| compound | space group | case | method | remark | result |
|---|---|---|---|---|---|
| Ge dangling bond (backed by two Si and one Ge) with added OH near the interface of SiO2 on relaxed Si0.5Ge0.5(001) | - | in the Si0.5Ge0.5, 1.4 Å away from interface 1 | r²SCAN | one site in one model; the site was built around H, so may be tight; a lower structure may be missing; its depth differs with its charge; not checked against measurements | passivation reaction energy (negative if exothermic) exchanging atoms with O2 molecules and H2 molecules (Fermi level at mid-gap of Si0.5Ge0.5) -3.09 eV; passivation reaction energy (negative if exothermic) from H2O, releasing 1/2 H2 (Fermi level at mid-gap of Si0.5Ge0.5) -0.61 eV |
| Ru(0001)/w-AlN(0001)/Ru(0001) junction in short circuit | - | 8 cation planes thick, hcp Ru strained to fit the film, abrupt single-domain model, with 1/3 H added for each outermost cation at its top interface, at the top electrode | PBEsol on r2SCAN+rVV10 geometries | the same calculation in r2SCAN+rVV10 missed its lab check; sensitive to the k-mesh; includes any change in the interface's bonding | change in the electron barrier on polarization switching (pointing away from the electrode minus toward it) -0.05 eV |
| amorphous In-Ga-Zn oxide (In:Ga:Zn = 5:1:6) | - | O atom (bonded to 2 In and 2 Ga at 1.87 to 2.40 Å), defect-free, quenched sample 6 | HSE06 on r2SCAN geometries | such values missed their lab check; a learned potential made the glass | quadrupole coupling C_Q of ¹⁷O 3.12 MHz |
| wurtzite AlN | P63mc | Hf on Al's site next to O on N's site, charge +1, spin 1/2, about C1 symmetry, nucleus: O with 3 Al at 1.86 to 2.02 Å and 1 Hf at 2.13 Å, part of the defect, 2.13 Å from the atom with the most spin | HSE | - | principal ¹⁷O hyperfine value (smallest in size) -60.6 MHz; principal ¹⁷O hyperfine value (middle in size) -61.0 MHz; principal ¹⁷O hyperfine value (largest in size) -91.3 MHz; core-polarization part of the isotropic ¹⁷O hyperfine coupling 6.58 MHz |
| clean Rh(111) | - | Ru atom (bonded to H and 6 C, and to 3 Rh of the surface) of intact adsorbed Ru(EtCp)2, at a coverage of 1.01/nm² | PBEsol ΔSCF on r2SCAN+rVV10 geometries | its lab check passed, but had no case like this; partly dissociated, with a bond stretched by over 18%; its calibration, in a metal, may not carry over; less sure for a transition metal in a compound | core-level Ru 3d5/2 binding energy (from the Fermi level, calibrated to one measured line) 279.65 eV |
| ceria (ceric oxide) | - | scandium incorporated on the cerium sublattice (ScCe), spin magnetic moments of 3 and 2 μB in charge states +2 and +1, respectively | HSE | the same atoms are lower as another defect; from an extrapolated curve; such barriers missed their lab check, and real ones can be far lower | classical capture barrier from the configuration-coordinate curves (electron capture at charge +2) 0.52 eV; Marcus capture barrier (electron capture at charge +2) 0.68 eV; classical capture barrier from the configuration-coordinate curves (hole capture at charge +1) 0.04 eV; Marcus capture barrier (hole capture at charge +1) 0.06 eV |
| surface reaction CHCCCHCO_ads → CHCCCH_ads + CO_ads over Ir(100) | - | - | rev-vdW-DF2 | - | C-C distance in the transition state (breaking bond) 1.69 Å; magnitude of the transition state's imaginary frequency (rigid slab) 316 cm-1; net Bader charge on the adsorbate in the transition state -0.62 e; zero-point correction to the forward barrier -0.06 eV |
| the reactant complex of the gas-phase protolysis ZrCl4 + CH3CH(CH3)OH → Zr(CH3CH(CH3)O)Cl3 + HCl | - | singlet | PBE0-D3(BJ)//ωB97X-D3(BJ) | not checked against measurements | enthalpy at 298 K relative to the separated reactants -82.1 kJ/mol |
| Ge(111), with one H on each top Ge atom | - | etch step (*Ge)2GeCl2 + Cl(g) → (*Ge)GeCl3 + *Ge• (Cl• breaking the Ge-Ge back bond; once the site has reacted with 1 HCl), 1.25 nm² cell | HSE06-D3(BJ)//r2SCAN+rVV10 | this method missed its lab check on barriers; a barrierless path may exist; its electronic state is in doubt; semilocal DFT tends to lower or remove radicals' barriers | activation barrier (from the start of the path) -0.04 eV; reverse barrier 0.11 eV; overall barrier (largest rise from any state to a later one) 0.00 eV |
| monoclinic ZrO2 | P21/c | Hf on Zr's site next to Si on Zr's site, charge 0, C1 symmetry, local vibrational mode: the highest of 3, mainly a stretch of O-Si | PBEsol at r2SCAN's lattice | its lab check passed, but had no case like this; the structure may be metastable in r2SCAN | harmonic wavenumber 874 cm-1 |
| the transition state of the gas-phase ligand exchange BBr3 + Al(C2H5)3 → BBr2CH2CH3 + Al(C2H5)2Br | - | singlet path | ωB97X-D3(BJ) | - | magnitude of the imaginary frequency 206 cm-1; total Hirshfeld charge on the first reactant's atoms 0.15 e |
| vacancy-containing ZrO2, antipolar o-phase (Pbca), 1.56% of O lattice sites unoccupied without compensation | - | pseudomorphic to the polar phase's (001) plane biaxially strained by -2%, adopting its own minimum-energy orientation, Zr32O63 cell | LDA | not checked against measurements | calculated band gap (counting any defect levels) 1.21 eV |
| bare Co(0001) | - | surface Co atom (bonded to 9 Co, and to S of the adsorbate; 0.1 Å above the adsorbate-free surface's top heavy atom; one of 3 alike) beside reacted SF4 (split into F2S (on Co) and 2 × F (on Co)), coverage 1.19 per nm² | RPBE ΔSCF on r2SCAN+rVV10 geometries | its lab check passed, but had no case like this; its calibration, in a metal, may not carry over; other products may be lower; about the mean of a spin-split line | core-level Co 2p3/2 binding energy (from the Fermi level, calibrated to one measured line) 778.35 eV |
| CHOH adsorbed on Mo(110) precovered with 4.5 N(CH3)2 per nm² | - | 1.12 nm² cell | rev-vdW-DF2 | - | net Bader charge on the adsorbate -0.77 e; work function change on adsorption 0.19 eV; highest harmonic wavenumber of the adsorbate 3526 cm-1 |
| the aqueous cleavage of the Al-O bond of Al(OH)F(H2O)-OAl(OH)2(H2O) (a cluster model of Al2O3) by HF | - | 3 further explicit waters, etchant at 1 mol/L, a path on which the metal first binds the new group | PBE0-D3(BJ)/SMD//B3LYP-D4 | this method missed its lab check; the metal has fewer neighbors than in many solids, so may react far more easily than its film; the metal may hold too few waters; ωB97M-V's barriers on metals are below measured ones; forms with a further bridge, which can be much lower, were left out | Gibbs energy barrier at 25 °C (largest rise from the reactants or any minimum reached first) 47.2 kJ/mol; log10 of the Eyring rate per bond in s⁻¹ (25 °C, 1 mol/L of etchant) 4.5 |
| a shorted capacitor of tetragonal (P4mm) PbTiO3 (001) on SrO-ended SrRuO3(001) and under Al(001) | - | 17 cation planes thick, ending in TiO2, cubic perovskite SrRuO3 and fcc Al strained to fit the film, abrupt single-domain model, polarized away from the top interface | r2SCAN+rVV10 | not checked against measurements; an electrode reconstructed; carriers spilled into the film in r2SCAN+rVV10, so barriers and fields reflect a pinned band edge, not the interface | out-of-plane zero-field polarization of the structure in the film's middle 89.6 μC/cm²; electric displacement field in the film's middle 89.5 μC/cm² |